Calculated properties

When an oxygen vacancy defect adjacent to yttrium replacing zirconium in monoclinic zirconia (charge -1, on the O site with 3 Zr at 2.05 to 2.16 Å, atom: Zr with 6 O at 2.05 to 2.31 Å, 2.0 Å from the defect) is calculated with DFT (r2SCAN) (remark: the vacancy's electrons may be shared out unevenly), the Zr Bader charge q (ground state) is 2.12 e and the Δq_Bader(Zr) relative to the pristine bulk is -0.54 e. When an oxygen vacancy defect adjacent to nitrogen replacing oxygen in zircon (ZrSiO4) (charge +3, atom: Zr with 6 O at 2.04 to 2.32 Å and 1 N at 2.38 Å, 2.4 Å from the defect) is calculated with DFT (r2SCAN), the Zr Bader charge q (ground state) is 2.73 e and the Δq_Bader(Zr) relative to the pristine bulk is -0.02 e.